Simulation summary

With rev-vdW-DF2, we obtain for an ordered monolayer of the phosphonic acid C11H25O3P (R-PO(OH)2 → RPO3H* + ½ H2, R = undecyl) on Cu(111) (clean surface) (4.55 molecules per nm², 1 per cell) (remark: this kind of calculation missed its lab check) a monolayer thickness d between the uppermost atoms of the uncoated substrate and of the molecules, neglecting H of 14.1 Å.
With rev-vdW-DF2, we obtain for an ordered monolayer of the thiol C12H26S (R-SH → RS* + H*, R = dodecyl, H* on a surface anion) on bare AlN(10-10) surface (3.24 molecules per nm², 1 per cell) (remark: this kind of calculation missed its lab check) a monolayer thickness d between the uppermost atoms of the uncoated substrate and of the molecules, neglecting H of 11.5 Å.
Calculations on an ordered monolayer of the carboxylic acid C11H5F17O2 (R-COOH → RCOO* + H*, R = 1H,1H,2H,2H-perfluorodecyl, H* on a surface anion) on Al2O3(0001) (α phase, clean surface) (2.04 molecules per nm², 2 per cell) with rev-vdW-DF2 (remark: this kind of calculation missed its lab check; a surface atom has sunk, which raises the work function, and another form may be as low) yield a monolayer thickness d between the uppermost atoms of the uncoated substrate and of the molecules, neglecting H of 9.5 Å.
Calculations on an ordered monolayer of the carboxylic acid C13H26O2 (R-COOH → RCOO* + ½ H2, R = dodecyl) on Ta(110) (clean surface) (5.21 molecules per nm², 2 per cell) with rev-vdW-DF2 (remark: this kind of calculation missed its lab check; a carboxylate has bent over, and binds through its carbon too) yield a monolayer thickness d between the uppermost atoms of the uncoated substrate and of the molecules, neglecting H of 16.2 Å.
Calculations on an ordered monolayer of the amine C6H7N (R-NH2 → RNH2*, R = phenyl) on W(110) (clean surface) (3.54 molecules per nm², 1 per cell) with rev-vdW-DF2 (remark: this kind of calculation missed its lab check) yield a monolayer thickness d between the uppermost atoms of the uncoated substrate and of the molecules, neglecting H of 5.1 Å.
With rev-vdW-DF2, we obtain for an ordered monolayer of the phosphonic acid C6H7O3P (R-PO(OH)2 → RPO3H* + H*, R = phenyl, H* on a surface anion) on HfO2(001) (monoclinic, clean surface) (3.79 molecules per nm², 2 per cell) (remark: this kind of calculation missed its lab check; includes a rearrangement of the surface) a monolayer thickness d between the uppermost atoms of the uncoated substrate and of the molecules, neglecting H of 5.2 Å.
Calculations on an ordered monolayer of the phosphonic acid C12H27O3P (R-PO(OH)2 → RPO3H* + H*, R = dodecyl, H* on a surface anion) on ZrO2(-111) (monoclinic, clean surface) (4.51 molecules per nm², 2 per cell) with rev-vdW-DF2 (remark: this kind of calculation missed its lab check; a proton has passed between the heads, so the equation gives their average form) yield a monolayer thickness d between the uppermost atoms of the uncoated substrate and of the molecules, neglecting H of 14.8 Å.
With rev-vdW-DF2, we obtain for an ordered monolayer of the sulfonic acid C18H38O3S (R-SO3H → RSO3* + H*, R = octadecyl, H* on a surface anion) on bare (101)-oriented anatase TiO2 substrate (5.17 molecules per nm², 2 per cell) (remark: this kind of calculation missed its lab check) a monolayer thickness d between the uppermost atoms of the uncoated substrate and of the molecules, neglecting H of 23.4 Å.
With rev-vdW-DF2, we obtain for an ordered monolayer of the carboxylic acid C12H24O3 (R-COOH → RCOO* + ½ H2, R = 11-hydroxyundecyl) on Mo(110) (clean surface) (4.09 molecules per nm², 2 per cell) (remark: this kind of calculation missed its lab check; a carboxylate has bent over, and binds through its carbon too) a monolayer thickness d between the uppermost atoms of the uncoated substrate and of the molecules, neglecting H of 12.3 Å.
Calculations on an ordered monolayer of the amine C6H7N (R-NH2 → RNH2*, R = phenyl) on Co(0001) (clean surface) (3.17 molecules per nm², 1 per cell) with rev-vdW-DF2 (remark: this kind of calculation missed its lab check) yield a monolayer thickness d between the uppermost atoms of the uncoated substrate and of the molecules, neglecting H of 4.9 Å.
With rev-vdW-DF2, we obtain for an ordered monolayer of the aminosilane C22H49NSi (O-H* + R-SiMe2(NMe2) → O-SiMe2R* + HNMe2, R = octadecyl) on (0001) face of α-quartz (SiO2) carrying 9.7 geminal silanol groups per square nanometre (2.44 molecules per nm², 2 per cell) (remark: this kind of calculation missed its lab check) a monolayer thickness d between the uppermost atoms of the uncoated substrate and of the molecules, neglecting H of 13.0 Å.
With rev-vdW-DF2, we obtain for an ordered monolayer of the thiol C12H10S (R-SH → RS* + ½ H2, R = biphenyl-4-yl) on bare TiN(100) surface (3.2 molecules per nm², 2 per cell) (remark: this kind of calculation missed its lab check) a monolayer thickness d between the uppermost atoms of the uncoated substrate and of the molecules, neglecting H of 7.7 Å.